Computed values

gaseous PCl2Br (name: bromodichlorophosphine) was studied in G0W0@ωB97X-D3(BJ)//ωB97X-D3(BJ) (remark: not checked against measurements), where its IE of occupied level 9, numbered from the top with degenerate levels merged equals 24.9 eV, its IE of occupied level 10, numbered from the top with degenerate levels merged equals 25.7 eV and its IE of occupied level 11, numbered from the top with degenerate levels merged equals 27.2 eV.